crystal & symmetry & system & functional & result \\
\hline
SnZnS$_{2}$ (tin zinc sulfide) & R3m, rhombohedral & (0001) biaxial strain, ε = -1.2% & LDA & V/N 22.5 Å³/atom \\
trigonal WVS2Se2 & P3m1, No. 156 & - & LDA & DOS near E$_{F}$ (about ±0.2 eV) 0.535 states/eV per atom; spin polarisation in the vicinity of the Fermi level -8.75 %; largest atomic spin magnetic moment 0.248 Bohr magnetons \\
AuSbTe2 & R3m & -4.5% biaxial strain in the (11-20) plane & PBE+D3 & DOS near E$_{F}$ (about ±0.2 eV) 0.551 states/eV per atom \\
In$_{2}$GaAlS$_{6}$ (indium gallium aluminum sulfide) & R3, rhombohedral & - & HSE06@PBE & calculated bandgap energy 1.61 eV \\
TiMoGeSi3 & Amm2 & - & PET-OMat-S (machine-learned potential) & B$_{0}$ 157 GPa \\
WO$_{2}$Cl & P4/mmm, tetragonal & (001) biaxial strain, ε = +1.6% & PET-OMat-S (machine-learned potential) & strain energy per atom 13.43 meV per atom; mean in-plane stress σ$_{∥}$ (positive = tensile) 6.905 GPa \\
Hf2Ni2Sn & P4/mbm & +1% uniaxial strain along [001], other dimensions held & PBE & DOS near E$_{F}$ (about ±0.2 eV) 0.437 states/eV per atom; strain energy per atom 0.961 meV per atom; axial stress under uniaxial loading (tensile positive) 1.882 GPa \\
Pb$_{3}$Si$_{5}$ (lead silicide) & Amm2, orthorhombic & - & MACE-MPA-0 (machine-learned potential) & E$_{f}$ 0.34 eV per atom \\